## (0001) face of beta-Si3N4 carrying 6.0 NH2 sites and 6.0 NH sites per nm², band of the antisymmetric deformation of CH3 bonded to N (mixed with the antisymmetric deformation of CH3 bonded to C; 2 modes per cell) at the reacting site after the step N-Hf(NH2)(NEtMe)2* + NH3 → N-Hf(NH2)2(NEtMe)* + HNEtMe (earlier: Hf(NEtMe)4 binds at N-H and loses NEtMe as HNEtMe, then NH3 replaces the grafted group's NEtMe with NH2, releasing HNEtMe), cell area 1.5 nm²
PBEsol results
remark: such values missed their lab check in r2SCAN+rVV10; the product may have lower forms
ω_harm (intensity-weighted mean): 1417 cm⁻¹

## α-cristobalite SiO2(101) with 4.9 single silanols per nm², Mo atom (in Cl3HMoO2; bonded to 2 O and 3 Cl, and to O of the surface) of the adsorbed product of the step O-MoCl4* + H2O2 → O-MoCl3(OOH)* + HCl (earlier: MoCl5 binds at O-H and loses Cl as HCl), coverage 0.61 per nm²
r2SCAN on r2SCAN+rVV10 geometries results
remark: the product may have lower forms
Q_Bader of Mo (ground state): 2.28 e
atoms-in-molecules (AIM) charge on Mo with the core vacancy present and its charge counted: 1.99 e
on-site spin magnetic moment μs of Mo (ground state, no core hole): 0.82 μB
local spin moment of Mo in the presence of the core hole: 0.72 μB
adsorbate Bader electron gain in the core-hole state (overstates charge transfer): 0.37